Simulation summary

SrRuO3 (P63mc)
functional: PBEsol+DMFT
largest lasting moment of a d shell in the paramagnet: 0.748 μB
largest instantaneous moment of a d shell: 1.665 μB
mass enhancement of the quasiparticles: 1.843

HfMn2As2 (I4/mmm), +0.5% biaxial strain in the (110) plane
functional: PBEsol+DMFT
largest lasting moment of a d shell in the paramagnet: 0.476 μB
largest instantaneous moment of a d shell: 1.944 μB
mass enhancement of the quasiparticles: 1.503

FeSi-type CoGe, ε$_{biax}$ = -3.6% in the (001) plane, all other strains zero
functional: PBEsol+DMFT
largest lasting moment of a d shell in the paramagnet: 0.081 μB
largest instantaneous moment of a d shell: 1.333 μB
mass enhancement of the quasiparticles: 1.323

Hf$_{2}$VS$_{2}$Se$_{4}$ (P3m1)
functional: PBEsol+DMFT
largest lasting moment of a d shell in the paramagnet: 1.110 μB
largest instantaneous moment of a d shell: 2.005 μB
mass enhancement of the quasiparticles: 2.019

Mn$_{2}$ZnGa (I4/mmm)
functional: PBEsol+DMFT
largest lasting moment of a d shell in the paramagnet: 2.221 μB
largest instantaneous moment of a d shell: 2.795 μB

La$_{2}$Ni$_{4}$CoSi$_{3}$ (P$\bar{4}$m2)
functional: PBEsol+DMFT
largest lasting moment of a d shell in the paramagnet: 1.444 μB
largest instantaneous moment of a d shell: 1.798 μB

CoIr$_{3}$Ge$_{2}$ (P$\bar{6}$m2)
functional: PBEsol+DMFT
largest lasting moment of a d shell in the paramagnet: 0.240 μB
largest instantaneous moment of a d shell: 1.440 μB
mass enhancement of the quasiparticles: 1.217

orthorhombic AlTiO3 (Pnma), +4.5% biaxial strain in the (001) plane, other dimensions held
functional: PBEsol+DMFT
largest lasting moment of a d shell in the paramagnet: 0.975 μB
largest instantaneous moment of a d shell: 1.317 μB

La3FeIn (Pm-3m)
functional: PBEsol+DMFT
largest lasting moment of a d shell in the paramagnet: 0.239 μB
largest instantaneous moment of a d shell: 1.690 μB
mass enhancement of the quasiparticles: 1.137

CoAu2In (Pmmm)
functional: PBEsol+DMFT
largest lasting moment of a d shell in the paramagnet: 0.699 μB
largest instantaneous moment of a d shell: 1.540 μB
mass enhancement of the quasiparticles: 2.153

RbMnSe$_{2}$ (C2/c)
functional: PBEsol+DMFT
largest lasting moment of a d shell in the paramagnet: 3.815 μB
largest instantaneous moment of a d shell: 3.994 μB

Ta$_{3}$VMn$_{4}$Co$_{8}$ (Pm$\bar{3}$m), ε$_{biax}$ = +0.5% in the (111) plane
functional: PBEsol+DMFT
largest lasting moment of a d shell in the paramagnet: 3.423 μB
largest instantaneous moment of a d shell: 3.605 μB

FeNi9Zn2 (P4/mmm), -3% biaxial strain in the (001) plane
functional: PBEsol+DMFT
largest lasting moment of a d shell in the paramagnet: 2.215 μB
largest instantaneous moment of a d shell: 2.552 μB

WCrNi6 (Pmm2)
functional: PBEsol+DMFT
largest lasting moment of a d shell in the paramagnet: 2.207 μB
largest instantaneous moment of a d shell: 2.922 μB

AgCo$_{5}$Al$_{6}$ (Cmmm)
functional: PBEsol+DMFT
largest lasting moment of a d shell in the paramagnet: 0.325 μB
largest instantaneous moment of a d shell: 1.352 μB
mass enhancement of the quasiparticles: 1.605

PdSe$_{5}$ (C2/m)
functional: PBEsol+DMFT
largest lasting moment of a d shell in the paramagnet: 0.000 μB
largest instantaneous moment of a d shell: 0.847 μB